## Pd(001) on Na2O(111) (antifluorite structure)
r2SCAN+rVV10 with HSE06 band edges results
Schottky barrier Φ_n: 2.53 eV